DFT results

When AuInGa4 (space group C2/m) is calculated with r2SCAN meta-GGA, the absorption of a small sphere in water (400 to 700 nm) is 5.9 μm²/μm³ and the absorption of a small sphere in water (700 to 1350 nm) is 1.5 μm²/μm³. When monoclinic Ag2NiO2 (space group C2/m) is calculated with r2SCAN meta-GGA, the mean Bader basin volume (Ag) is 16.1 Å³, the mean Bader basin volume (Ni) is 7.4 Å³ and the mean Bader basin volume (O) is 10.1 Å³. We ran r2SCAN meta-GGA on rhombohedral ScHf2Zr (space group R3m) and found that its absorption of a small sphere in water (400 to 700 nm) is 17 μm²/μm³ and its absorption of a small sphere in water (700 to 1350 nm) is 5.2 μm²/μm³. When monoclinic Sc3AuGe3 (space group C2/m) is calculated with r2SCAN meta-GGA, the states at Fermi level with spin-orbit coupling is 0.45 per eV per atom. When Fr5NbO4F2 (space group Amm2) is calculated with r2SCAN+rVV10, the electron density of states mass is 0.42 m_e, the effective density of conduction states at 300 K is 6.8e+18 per cm³, the distance to the next conduction band is 1.34 eV, the hole mass is 4.2 m_e, the hole density of states mass is 11 m_e and the effective density of valence states at 300 K is 9.4e+20 per cm³. We ran r2SCAN meta-GGA on rhombohedral Zr2PdAl3 (space group R-3m) (remark: metallic, and in good metals electrons carry most of the heat) and found that its electronic thermal conductivity by Wiedemann Franz at 300 K is 19 W/(m K), its bulk over shear modulus is 1.60, its longitudinal sound speed is 6.42 km/s, its transverse sound speed is 3.75 km/s, its mean sound speed is 4.16 km/s, its Debye temperature is 478 K and its minimum lattice thermal conductivity is 1.2 W/(m K). We ran r2SCAN+rVV10 on monoclinic Ba3PtBi3 (space group C2/m) and found that its states at the Fermi level per eV per atom of its element (Ba 5d) is 0.22, its states at the Fermi level per eV per atom of its element (Pt 5d) is 0.40, its states at the Fermi level per eV per atom of its element (Bi 6s) is 0.015 and its states at the Fermi level per eV per atom of its element (Bi 6p) is 0.45. When tetragonal CrMn6GaN2 (space group P4/mmm) is calculated with r2SCAN meta-GGA, the log moment slope with log volume is 0.69 and the hydrostatic bulk modulus is 122 GPa. When monoclinic RaPb2O2Te (space group P21/m) is calculated with r2SCAN+SOC, the valence spin splitting is 0.00 meV, the valence spin splitting coefficient α is 0.00 eV Å, the conduction spin splitting is 0.00 meV and the conduction spin splitting coefficient α is 0.00 eV Å. When tetragonal Fe3Ni12Cu (space group P4/mmm) is calculated with r2SCAN meta-GGA, the states at the Fermi level per eV per atom of its element (Fe 3d) is 0.29, the states at the Fermi level per eV per atom of its element (Ni 3d) is 0.60 and the states at the Fermi level per eV per atom of its element (Cu 3d) is 0.32. When triclinic C12H10N2O3 (space group P-1) is calculated with r2SCAN+rVV10, the distance to the next valence band is 0.12 eV. When cubic Rb4MgU3O12 (space group Im-3m) is calculated with r2SCAN meta-GGA, the electrons per atom (filled shells, O 2p) is 4.7 and the band centre from the valence band top (filled shells, O 2p) is -1.71 eV. When 2H-SrNiO3 is calculated with r2SCAN+U, the field gradient Vzz (Sr) is 8.12 ×10²¹ V/m², the field gradient's asymmetry (Sr) is 0.00, the quadrupole coupling size (Sr) is 59.9 MHz, the highest NQR line (Sr) is 9.99 MHz, the field gradient Vzz (Ni) is 1.45 ×10²¹ V/m² and the field gradient's asymmetry (Ni) is 0.00. We ran r2SCAN meta-GGA on orthorhombic ScRuRhGa (space group Pmmm) and found that its quadrupole coupling size (Ga) is 17.4 MHz and its highest NQR line (Ga) is 9.33 MHz. We ran r2SCAN meta-GGA on hexagonal LaSi2 (space group P6/mmm) and found that its field gradient Vzz (La) is -0.59 ×10²¹ V/m², its field gradient's asymmetry (La) is 0.00, its quadrupole coupling size (La) is 2.93 MHz, its highest NQR line (La) is 0.627 MHz, its field gradient Vzz (Si) is -3.13 ×10²¹ V/m² and its field gradient's asymmetry (Si) is 0.00. We ran r2SCAN meta-GGA on tetragonal Fe5Zn4 (space group I4/mmm) and found that its mean Bader basin volume (Fe) is 12.3 Å³ and its mean Bader basin volume (Zn) is 12.8 Å³. When La4SiN2 (space group Cmcm) is calculated with r2SCAN meta-GGA, the nearest neighbours (La–N) is 2.37 Å and the nearest neighbours (La–Si) is 2.95 Å. We ran r2SCAN+U+rVV10 on triclinic CuSO4·5H2O (space group P-1) and found that its net magnetic moment is 0.05 μB/atom. We ran r2SCAN meta-GGA on orthorhombic Sr5NbN5 (space group Pbcm) and found that its hole mass (along c) is 2.0 m_e and its hole mass (along b) is 31 m_e. We ran r2SCAN meta-GGA on TlNbF6 (space group Fm-3m) and found that its shear modulus is 3.8 GPa, its Young's modulus is 10.5 GPa, its Poisson ratio is 0.38, its density is 3.26 g/cm³, its hydrostatic bulk modulus is 14.9 GPa and its universal anisotropy index is 27. We ran r2SCAN meta-GGA on monoclinic Sm2EuBeO5 (space group P21/c) and found that its electrons per atom (filled shells, Sm 5d) is 1.3, its band centre from the valence band top (filled shells, Sm 5d) is -6.00 eV, its electrons per atom (filled shells, Eu 5d) is 0.9, its band centre from the valence band top (filled shells, Eu 5d) is -5.66 eV, its electrons per atom (filled shells, Eu 4f) is 6.9 and its band centre from the valence band top (filled shells, Eu 4f) is -0.17 eV. We ran r2SCAN+rVV10 on monoclinic ordered PbBr1.5Cl0.5 (space group C2/m) and found that its band centre from the valence band top (filled shells, Cl 3p) is -2.03 eV. When tetragonal VMnRh4Ga2 (space group P4/mmm) is calculated with r2SCAN meta-GGA, the magnetisation is 0.65 T and the spin polarisation at Fermi level is 82 %. We ran r2SCAN+rVV10 on Zr2Te2Se (space group P-3m1) and found that its bulk modulus is 40 GPa. We ran r2SCAN meta-GGA on orthorhombic Ti4TaB6 (space group Cmmm) and found that its resistivity times mean free path along worst axis is 24.4 ×10⁻¹⁶ Ω m². When orthorhombic BaYbCdP2 (space group Cmc21) is calculated with r2SCAN+rVV10, the sunlight absorbed by an opaque piece is 69 %, the daylight through a 10 nm film is 50 %, the width of hyperbolic range is 0.00 eV and the mean interband ε2 from 800 to 2500 nm is 6.0. We ran r2SCAN meta-GGA on hexagonal Nb4C2AsP (space group P-6m2) and found that its electrons per atom (filled shells, As 4p) is 3.6, its band centre from the Fermi level (filled shells, As 4p) is -4.09 eV, its electrons per atom (filled shells, P 3p) is 3.6 and its band centre from the Fermi level (filled shells, P 3p) is -4.24 eV. We ran r2SCAN meta-GGA on cubic MgRhSb (space group F-43m) and found that its shear modulus is 37.6 GPa, its Young's modulus is 101 GPa, its Poisson ratio is 0.34, its density is 6.93 g/cm³, its hydrostatic bulk modulus is 107 GPa and its universal anisotropy index is 0.00. When monoclinic Mn2TiSe3 (space group Pm) is calculated with r2SCAN+rVV10, the bulk modulus is 42 GPa. When the 193Ir Mössbauer spectrum of Sr3Fe2IrO9 (space group C2/m) is calculated with r2SCAN meta-GGA, the isomer shift against Ir metal (Ir) is 0.69 mm/s. When tetragonal Sc2RuRh (space group P4/mmm) is calculated with r2SCAN meta-GGA, the reflectance (450 nm) is 37 %, the reflectance (550 nm) is 40 %, the reflectance (633 nm) is 45 % and the reflectance (650 nm) is 46 %. We ran r2SCAN+SOC on orthorhombic Cs2LiScAs2 (space group Ibam) and found that its valence spin splitting is 0.00 meV, its valence spin splitting coefficient α is 0.00 eV Å, its conduction spin splitting is 0.00 meV and its conduction spin splitting coefficient α is 0.00 eV Å.